Task: estimate the r2SCAN result for a LaCo3Pt2(21-31) slab (P6/mmm, No. 191).
Answer: surface energy per unit area 1.53 J/m^2

Task: estimate the r2SCAN+rVV10 result for the (11-1) surface of Sr2C3 (C2/m).
Answer: surface energy per unit area 1.00 J/m^2

Task: estimate the r2SCAN result for an YPt3Cu6Au3(031) slab (Imm2, No. 44).
Answer: surface energy per unit area 1.47 J/m^2

Q: What does r2SCAN give for the (011) surface of AuAl (Pnma)?
A: The surface energy per unit area is 1.03 J/m^2.

Task: estimate the r2SCAN+rVV10 result for a HgCd2F6(051) slab (Immm, No. 71).
Answer: surface energy per unit area 0.65 J/m^2

Task: estimate the r2SCAN result for a ZnTiO3(001) slab (C2/m, No. 12).
Answer: surface energy per unit area 0.82 J/m^2

Q: What does r2SCAN give for a BaLaZr3Ru2SnSe(001) slab (P4/nmm, No. 129)?
A: The surface energy per unit area is 0.31 J/m^2.

Task: estimate the r2SCAN result for a Nb3Al2C(210) slab (P4132, No. 213).
Answer: surface energy per unit area 2.58 J/m^2

Q: What does PBEsol give for a Ta3VAsP3(001) slab (Pmm2, No. 25)?
A: The surface energy per unit area is 2.43 J/m^2.

Q: What does r2SCAN+rVV10 give for a Ta2Co2GaSb(112) slab (P-4m2, No. 115) (without spin polarization)?
A: The surface energy per unit area is 2.66 J/m^2.

Task: estimate the r2SCAN result for a Zr3WRe5(01-15) slab (R-3m, No. 166).
Answer: surface energy per unit area 3.02 J/m^2

Q: What does r2SCAN+rVV10 give for the (210) surface of RaTiO3 (P4mm)?
A: The surface energy per unit area is 0.94 J/m^2.

Task: estimate the r2SCAN result for a TiFeOs2Al2(100) slab (Cmmm, No. 65).
Answer: surface energy per unit area 2.24 J/m^2

Task: estimate the r2SCAN result for a La6Rh5(102) slab (Amm2, No. 38).
Answer: surface energy per unit area 0.80 J/m^2

Task: estimate the r2SCAN result for a Fe8Ga(20-23) slab (P-3m1, No. 164).
Answer: surface energy per unit area 2.34 J/m^2

Task: estimate the r2SCAN result for a BiIn2O3F3(131) slab (P21/c, No. 14) (differently terminated).
Answer: surface energy per unit area 0.61 J/m^2